First-principles data

WO3 [P-42_1m], N at the O position (NO) (next to 1 W), with 8.33% nitrogen by TPSS => net spin magnetisation per cell 1 μ_B, largest local spin magnetic moment μ_spin 0.498 μ_B
BiSb3O4Br4, Si substituting for Sb (site 2 of 2) in a sheet, 1 in 6 by DFT (PBEsol) (remark: doubtful) => net spin magnetisation per cell 0.333 μ_B, largest local spin magnetic moment μ_spin 0.034 μ_B
PtTiSi [Pnma] by PET-MAD-S 1.6+D3(BJ) (machine-learned potential) => E_f -1.10 eV/atom
Hf2Ta2CN3 [P-6m2], Mo at the Hf position (MoHf), 1 of 8 replaced by DFT-LDA => density of electronic states g(E) within roughly 0.4 eV on either side of the Fermi level 0.306 states/eV per atom
Zn3Se2S [Imm2] by PBEsol+D3(BJ) => calculated electronic band gap 1.38 eV
alpha-MgH2 [P4_2/mnm], (100) facet, film 9.0 angstroms in thickness by r2SCAN+D3(BJ) => electron affinity (EA) 2.39 eV
Ga2InAs2Sb [P3m1], neutral Sb antisite on the In site (SbIn), cell size N_atoms = 24 by DFT (PBEsol) => average outward displacement of the defect's nearest neighbors 0.116 Å, greatest distance moved by any host atom 0.160 Å
CoFeBeSi [F-43m] by DFT (PBEsol) => second-order elastic constant C44 172.0 GPa, VRH Poisson's ratio 0.248, polycrystalline longitudinal sound velocity 8.201 km s⁻¹, speed of sound (shear waves, polycrystal) 4.746 km s⁻¹, elastic-constant Debye temperature TD 743.7 K
AlCoRu [I4mm] by DFT (PBEsol) => lowest optical phonon frequency at Γ (imaginary shown as negative) 227.3 cm^-1
PdSeS [P21/c], (010) surface, 11.4 Å film by HSE06 hybrid DFT => ionization energy 5.07 eV
barite-type BaSeO4, (100) facet, film 13.7 angstroms in thickness by DFT (PBE) => surface energy σ 0.44 J/m²
α-cristobalite SiO2 [P4_12_12], neutral missing O atom (VO), 24-atom host supercell, O-rich regime by SevenNet-0 (machine-learned potential) => energy of formation 5.31 eV
galena (PbS), (001) facet, film 12.0 angstroms in thickness by WC => calculated lowest direct bandgap 1.171 eV [lab value: bulk PbS (rocksalt, Fm-3m): smallest direct gap 0.41 eV (300 K, direct)]
Cr2VTiO4Cl4, two-dimensional (2D) nanosheet by PBE+D2 (remark: doubtful) => work function φ 4.85 eV
TiGeSi [C2/c], (001) facet, film 4.3 angstroms in thickness by DFT-LDA => work function φ 4.19 eV
In8P3NAs4 [R3m] by PET-OMAD-S (machine-learned potential) => second-order elastic constant C44 23.49 GPa, ω_max(Γ) of the simulation cell 405.8 cm^-1, ΔE_mix vs. R3m In2PAs and R3m In2NAs 11.23 meV atom⁻¹, VRH Poisson's ratio 0.306, empirical-model Hv 4.091 GPa, polycrystalline longitudinal sound velocity 4.227 km s⁻¹